Computed values

v2-sregTM run on orthorhombic CuAuSn8 (No. 21) (remark: doubtful) finished: density of states N(E) averaged over approximately EF ± 0.2 eV = 0.443 states/eV per atom
r²SCAN run on tetragonal VFe8 (No. 139), ε_biax = -0.75% in the (001) plane (remark: doubtful) finished: density of states N(E) averaged over approximately EF ± 0.2 eV = 0.449 states/eV per atom, spin polarisation of the electronic states near the Fermi level = -20.80 %, largest local magnetic moment (spin contribution) = 2.475 μB
r²SCAN run on trigonal Li7Ag2 (No. 162) finished: density of states N(E) averaged over approximately EF ± 0.2 eV = 0.341 states/eV per atom
r²SCAN run on MgHg8 (I4/mmm) finished: density of states N(E) averaged over approximately EF ± 0.2 eV = 0.313 states/eV per atom
PBEsol run on orthorhombic ordered Ta0.6Nb0.4C (No. 71), ε_biax = +1.5% in the (010) plane finished: density of states N(E) averaged over approximately EF ± 0.2 eV = 0.344 states/eV per atom, strain energy Es = 12.69 meV per atom, mean biaxial stress (tension positive) = 11.77 GPa
optB88-vdW run on TiBi (Pm-3m) finished: density of states N(E) averaged over approximately EF ± 0.2 eV = 1.435 states/eV per atom, mean Fermi speed = 3.110 10⁵ m/s
MS-PBEl run on cubic Ba2NbMoO6 (No. 225), at a pressure of 5 GPa (remark: not the ground state) finished: density of states N(E) averaged over approximately EF ± 0.2 eV = 0.280 states/eV per atom, spin polarisation of the electronic states near the Fermi level = 35.79 %, largest local magnetic moment (spin contribution) = 1.836 μB
PBEsol run on Ba2HfBiO6 (P-1), -1.6% biaxial strain in the (010) plane finished: density of states N(E) averaged over approximately EF ± 0.2 eV = 0.247 states/eV per atom, strain energy Es = 5.581 meV per atom, mean biaxial stress (tension positive) = -3.581 GPa
LDA run on tetragonal CuGeBi2 (No. 122) finished: density of states N(E) averaged over approximately EF ± 0.2 eV = 0.461 states/eV per atom
WC run on monoclinic Ta2MoGe2Si4 (No. 5), at a pressure of 6 GPa finished: density of states N(E) averaged over approximately EF ± 0.2 eV = 0.314 states/eV per atom
vdW-DF2 run on trigonal ordered Cs1.5Rb1.5Bi (No. 156), ε_biax = -1.6% in the (0001) plane finished: density of states N(E) averaged over approximately EF ± 0.2 eV = 0.632 states/eV per atom
HSE06 run on tetragonal AgIn5 (No. 123) finished: density of states N(E) averaged over approximately EF ± 0.2 eV = 0.381 states/eV per atom
revTPSS run on monoclinic Ni3Te4 (No. 12) finished: density of states N(E) averaged over approximately EF ± 0.2 eV = 0.582 states/eV per atom
r²SCAN run on hexagonal TiMoCo6 (No. 187), ε_biax = -1% in the (0001) plane finished: density of states N(E) averaged over approximately EF ± 0.2 eV = 0.777 states/eV per atom, strain energy Es = 4.098 meV per atom, mean biaxial stress (tension positive) = -5.731 GPa
PBEsol run on CeCoNiAs2 (P4/nmm) finished: density of states N(E) averaged over approximately EF ± 0.2 eV = 0.807 states/eV per atom
SCAN run on tetragonal MnNiGa4 (No. 123), cell parameters taken from MnNiSi4 finished: density of states N(E) averaged over approximately EF ± 0.2 eV = 0.364 states/eV per atom, spin polarisation of the electronic states near the Fermi level = -19.36 %, largest local magnetic moment (spin contribution) = 2.208 μB
r²SCAN run on trigonal PdCo2PtGe2 (No. 156) finished: density of states N(E) averaged over approximately EF ± 0.2 eV = 0.722 states/eV per atom, arithmetic mean of the Voigt and Reuss shear moduli = 40.37 GPa, VRH Young's modulus = 111.6 GPa, elastic constant C11 = 283.8 GPa, elastic constant C12 = 193.4 GPa, elastic constant C13 = 141.2 GPa
vdW-DF2 run on cubic Ba2RuCdO6 (No. 225), cell parameters taken from Ba2RuZnO6 finished: density of states N(E) averaged over approximately EF ± 0.2 eV = 0.514 states/eV per atom, spin polarisation of the electronic states near the Fermi level = 97.32 %, largest local magnetic moment (spin contribution) = 1.178 μB
LDA run on MgPt8 (I4/mmm) finished: density of states N(E) averaged over approximately EF ± 0.2 eV = 1.002 states/eV per atom
PBEsol run on tetragonal Zr3V2C3N2 (No. 139) finished: density of states N(E) averaged over approximately EF ± 0.2 eV = 0.490 states/eV per atom, arithmetic mean of the Voigt and Reuss shear moduli = 172.1 GPa, VRH Young's modulus = 423.1 GPa, elastic constant C11 = 508.2 GPa, elastic constant C12 = 191.3 GPa, elastic constant C13 = 112.8 GPa
LDA run on tetragonal HgGaSe2 (No. 140), at a pressure of 8 GPa finished: density of states N(E) averaged over approximately EF ± 0.2 eV = 0.385 states/eV per atom
PBEsol run on tetragonal Fe3CoMnNi (No. 99) finished: density of states N(E) averaged over approximately EF ± 0.2 eV = 1.356 states/eV per atom, spin polarisation of the electronic states near the Fermi level = -26.32 %, largest local magnetic moment (spin contribution) = 2.680 μB
LAK run on trigonal ZrMo2SiC4 (No. 156), ε_biax = +1% in the (11-20) plane finished: density of states N(E) averaged over approximately EF ± 0.2 eV = 0.308 states/eV per atom
PBEsol run on monoclinic Cu2ZnSnSe3Te (No. 8) finished: density of states N(E) averaged over approximately EF ± 0.2 eV = 0.086 states/eV per atom
HSE06 run on orthorhombic ordered Zr0.5Ti1.5Si (No. 42) finished: density of states N(E) averaged over approximately EF ± 0.2 eV = 0.299 states/eV per atom
AM05 run on trigonal Ta4Nb5 (No. 164) finished: density of states N(E) averaged over approximately EF ± 0.2 eV = 1.403 states/eV per atom
r²SCAN run on SrZrSb2 (R-3m) finished: density of states N(E) averaged over approximately EF ± 0.2 eV = 0.191 states/eV per atom, mean Fermi speed = 5.611 10⁵ m/s
AM05 run on tetragonal Sr4Zn (No. 139) finished: density of states N(E) averaged over approximately EF ± 0.2 eV = 1.013 states/eV per atom
AM05 run on orthorhombic VNi5 (No. 65), +3% uniaxial deformation along [001] finished: density of states N(E) averaged over approximately EF ± 0.2 eV = 1.074 states/eV per atom
r²SCAN run on trigonal Nb2Ni3Si4 (No. 164) finished: density of states N(E) averaged over approximately EF ± 0.2 eV = 0.364 states/eV per atom
PBEsol run on orthorhombic Sr2Si3 (No. 63), ε_biax = -1.2% in the (001) plane (remark: doubtful) finished: density of states N(E) averaged over approximately EF ± 0.2 eV = 0.514 states/eV per atom
OFR2 run on tetragonal TaAu5 (No. 123), -0.75% uniaxial deformation along [100] finished: density of states N(E) averaged over approximately EF ± 0.2 eV = 0.451 states/eV per atom, strain energy Es = 0.357 meV per atom, σ_uniaxial (tensile > 0) = -0.676 GPa